V₄O₇ (tetravanadium heptoxide) (P1̄, No. 2)
functional: r²SCAN+U
ΔG(*OH): 0.49 eV
η_OER: 1.87 V
reaction Gibbs energy ΔG of the OH-to-O step: 0.42 eV
absolute deviation of ΔG_O − ΔG_OH from 1.6 eV: 1.18 eV

KCd(CO₃)F (P6̄c2, No. 188)
functional: r²SCAN+rVV10
bulk modulus: 55 GPa

TiRhSi (Pnma, No. 62)
functional: r²SCAN
fully quasi-harmonic mean linear thermal expansivity at room temperature computed with r2SCAN: 8.3 10⁻⁶/K
absolute ratio of negative- to positive-Grüneisen mode contributions to thermal expansion at room temperature, calculated with r²SCAN: 0.00 %

Ti7Ta8SnC16 (P-1)
functional: r²SCAN
magnetic moment per atom: 0.00 Bohr magnetons per atom